Computed values

* amorphous In-Ga oxide (In:Ga = 1:1), Ga atom (bonded to 4 O; 3.38 Å from the defect) at interstitial H (charge +1; as a hydroxyl; nearest metals In at 2.5 Å, In at 2.6 Å, In at 2.7 Å, Ga at 2.8 Å and Ga at 2.8 Å): r²SCAN (remark: not checked against measurements; a learned potential made the glass; includes a lasting rearrangement of the glass; without the cell's charged background, about 0.2 eV higher per unit of positive charge; with the core hole its sign may differ) initial-state Ga 1s binding energy relative to the average for gallium in the defect-free film 0.12 eV, ΔE_B(Ga 1s, initial state) with respect to the same site in the defect-free cell -0.06 eV
* amorphous Ga2O3, Ga atom (bonded to 4 O; 2.63 Å from the defect) at interstitial H (charge +1; as a hydroxyl; nearest metals Ga at 2.4 Å, Ga at 2.5 Å, Ga at 2.5 Å, Ga at 2.6 Å and Ga at 3.0 Å): r²SCAN (remark: not checked against measurements; a learned potential made the glass; without the cell's charged background, about 0.2 eV higher per unit of positive charge; with the core hole its sign may differ) initial-state Ga 1s binding energy relative to the average for gallium in the defect-free film 0.06 eV, ΔE_B(Ga 1s, initial state) with respect to the same site in the defect-free cell -0.02 eV
* a-Ga-Zn-O (cation ratio Ga:Zn = 5:1), Ga atom (bonded to 4 O; 2.80 Å from the defect) at interstitial H (charge -1; as a hydroxyl; nearest metals Zn at 2.5 Å, Ga at 2.5 Å, Zn at 2.6 Å, Ga at 2.8 Å and Ga at 3.0 Å): r²SCAN (remark: not checked against measurements; a learned potential made the glass; metals trap two of the electrons; without the cell's charged background, about 0.2 eV higher per unit of positive charge; with the core hole its sign may differ) initial-state Ga 1s binding energy relative to the average for gallium in the defect-free film -0.12 eV, ΔE_B(Ga 1s, initial state) with respect to the same site in the defect-free cell -0.09 eV
* a-In-Ga-O (cation ratio In:Ga = 1:5), Ga atom (bonded to 4 O; 3.13 Å from the defect) at an O vacancy (charge 0; the missing O was bonded to 3 Ga; nearest metals Ga at 1.4 Å, Ga at 1.7 Å, Ga at 2.1 Å, Ga at 3.1 Å and Ga at 3.6 Å): r²SCAN (remark: not checked against measurements; a learned potential made the glass; with the core hole its sign may differ) initial-state Ga 1s binding energy relative to the average for gallium in the defect-free film 0.37 eV, ΔE_B(Ga 1s, initial state) with respect to the same site in the defect-free cell 0.02 eV